Computed values

[r²SCAN+rVV10] Br3NaSn (R3c, no. 161): minimum principal converse piezoelectric coefficient d with the field along the polar axis = 18.2 pC/N, largest squared coupling factor of the thickness-shear mode = 47.7 %